When Sc4C3 in R-3m is calculated with PET-MAD-S 1.6 (machine-learned potential), the lowest zone-centre optic mode frequency (negative when imaginary) is 136.4 cm⁻¹.
When In2GaBAs4 in I-4 (+1% (100) biaxial strain) is calculated with PET-OMat-S (machine-learned potential), the strain energy is 1.440 meV atom⁻¹ and the mean in-plane stress (negative in compression) is 0.993 GPa.
We ran WC on Fe6PtNi in P4/mmm (remark: doubtful: it includes the strain energy of another functional's geometry) and found that its E_form is 0.0 eV/atom.
We ran PBE+D3(BJ) on ordered WS1.2Se0.8 in Cm (-2.4% (001) biaxial strain) and found that its directional harmonic mean hole mass ⟨1/mh*⟩⁻¹ is 0.697 m_0, its strain energy is 10.72 meV atom⁻¹ and its mean in-plane stress (negative in compression) is -4.077 GPa.
We ran SevenNet-0 (machine-learned potential) on ZrMoN2 in P-6m2 and found that its volume is 11 Å³ per atom.
When Fe3MnPtNi in P4mm (-2.25% (001) biaxial strain) is calculated with GGA-PBEsol (remark: doubtful), the length of lattice vector a is 2.502 angstrom, the lattice constant c is 10.85 angstrom, the density is 11.65 g/cm^3, the mean NN distance is 2.470 angstrom, the minimum first-shell distance around Ni is 2.477 angstrom and the distance from nickel to the furthest atom in its first coordination sphere is 2.502 angstrom.
When HfGeW2O10 in Pmm2 (-3% biaxial strain in the (001) plane, other dimensions held) is calculated with GGA-PBEsol (remark: doubtful), the strain energy is 35.71 meV atom⁻¹.
When TaAs in Fm-3m is calculated with PET-OMat-S (machine-learned potential), the bulk elastic modulus is 153 GPa.
We ran r²SCAN on Y4AgHg2In in R-3m (shear strain of +3.38% between the [0001] and [11-20] directions) and found that its density of states within about 0.2 eV of the Fermi energy is 0.742 states/eV per atom, its strain energy is 2.561 meV atom⁻¹ and its shear stress σs is 0.908 GPa.
When ordered Ga0.5Al0.5N in R-3m (keeping the ScAlN2 lattice) is calculated with PET-MAD-S 1.6+D3(BJ) (machine-learned potential) (remark: without LO-TO splitting), the ω_max(Γ) is 643 cm⁻¹.
We ran SevenNet-l3i5 (machine-learned potential) on Fe3Co3Ga2 in R-3m (remark: not the ground state; without LO-TO splitting) and found that its ω_max(Γ) is 262 cm⁻¹.
We ran r²SCAN on ordered Ge0.5Si0.5O2 in P321 (-1% (0001) biaxial strain) and found that its theoretical bandgap energy is 4.6 eV.
We ran LDA on Sn2OH2 in C2/m ((010) biaxial strain, ε∥ = +1.5%, ε⊥ = 0) and found that its strain energy is 1.715 meV atom⁻¹ and its mean in-plane stress (negative in compression) is 1.139 GPa.
We ran rev-vdW-DF2 on Sn3GeSe4 in Pm (-1% biaxial strain in the (001) plane) and found that its directional harmonic mean hole mass ⟨1/mh*⟩⁻¹ is 0.208 m_0, its strain energy is 1.557 meV atom⁻¹ and its mean in-plane stress (negative in compression) is -0.904 GPa.
We ran PET-OMat-S (machine-learned potential) on TiRuO4 in Cmmm (+3% (100) biaxial strain) and found that its volume is 11 Å³ per atom.
We ran SevenNet-0 (machine-learned potential) on NiAgCu2In2 in P-6m2 (under 1.5 GPa pressure) and found that its volume is 16 Å³ per atom.